Calculated properties

Task: estimate the r2SCAN+SOC result for Bi2O2ICl (space group P4mm).
Answer: energy separation of the spin-split valence bands 14 meV, valence-band spin-splitting coefficient α 0.41 eV Å, spin-splitting energy ΔE (CB) 39 meV and CB spin-splitting coefficient α 0.58 eV Å

Task: estimate the r2SCAN+U result for EuMn2O3 (space group P-3m1).
Answer: interband ε2 at 0.5 eV 9.6, interband ε2 at 0.75 eV 5.2, interband ε2 at 1 eV 3.4, interband ε2 at 1.25 eV 2.7, interband ε2 at 1.5 eV 2.1 and interband ε2 at 2 eV 1.1

Task: estimate the r²SCAN result for ThCr₂B₆ (space group Immm).
Answer: DOS at the Fermi level 0.29 per eV per atom

Q: What does r²SCAN give for Rb₂TlAlF₆ (space group Fm-3m)?
A: The 4p orbital population per Rb atom (occupied states) is 6.0, the centroid of the occupied Rb 4p PDOS (E_VBM = 0) is -8.84 eV, the 6s orbital population per Tl atom (occupied states) is 1.8, the centroid of the occupied Tl 6s PDOS (E_VBM = 0) is -1.65 eV, the 6p orbital population per Tl atom (occupied states) is 0.5 and the centroid of the occupied Tl 6p PDOS (E_VBM = 0) is -3.89 eV.

Task: estimate the r²SCAN result for Sc3ZrAl2 (space group P4/mmm).
Answer: unscreened free-carrier plasma energy ħω_p 3.40 eV, smallest principal Drude plasma energy ħω_p 1.93 eV, lowest plasmon energy 14.57 eV, plasmonic FOM (−Re ε/Im ε) at 633 nm 0.04, solar-weighted absorptance of an optically thick sample 43 % and luminous transmittance of a 10 nm thick film 22 %

Q: What does r²SCAN give for Ti₃CPN (space group P-3m1)?
A: The K0 is 221 GPa.

Q: What does r²SCAN give for BaSrGa₂Si₂ (space group P6₃/mmc)?
A: The unscreened free-carrier plasma energy ħω_p is 3.61 eV, the smallest principal Drude plasma energy ħω_p is 2.51 eV, the lowest plasmon energy is 12.02 eV, the solar-weighted absorptance of an optically thick sample is 58 %, the luminous transmittance of a 10 nm thick film is 32 % and the width of the hyperbolic frequency range is 0.13 eV.

Q: What does r²SCAN give for Sr2Ca2Ni3C5 (space group C2/m)?
A: The Sr 4d partial density of states at the Fermi level per eV per Sr atom is 0.22, the Ca 3d partial density of states at the Fermi level per eV per Ca atom is 0.16, the Ni 3d partial density of states at the Fermi level per eV per Ni atom is 0.20 and the C 2p partial density of states at the Fermi level per eV per C atom is 0.11.

Q: What does r2SCAN+rVV10 give for K₄BeP₂ (space group R-3m)?
A: The hole effective mass in the ab plane is 3.3 m0 and the c-axis hole effective mass is 21 m0.

Task: estimate the r²SCAN result for Hf₄TiIn₃ (space group P4/mmm).
Answer: Re(ε) at 633 nm 2.8 and imaginary part of the dielectric constant at a wavelength of 633 nm 17

Q: What does r²SCAN give for ErPtSi (space group Pnma)?
A: The modulus of rigidity is 71.0 GPa, the tensile modulus is 183 GPa, the Poisson's ratio ν is 0.29, the mass per unit volume is 11.9 g/cm3, the K is 146 GPa and the universal anisotropy index A^U is 0.26.

Task: estimate the r²SCAN result for Ti₂AlSn (space group P4/mmm).
Answer: DOS at the Fermi level 0.59 per eV per atom